HfTaVC$_2$ (hafnium tantalum vanadium carbide) [R3m], (11$\bar{2}$0)-oriented surface, d$_{slab}$ = 9.3 Å; HSE03; calculated VBM–CBM gap 0.00 eV
(11$\bar{2}$0) NaCuBrI surface [P3m1], d$_{slab}$ = 6.5 Å; BEEF-vdW; calculated VBM–CBM gap 2.51 eV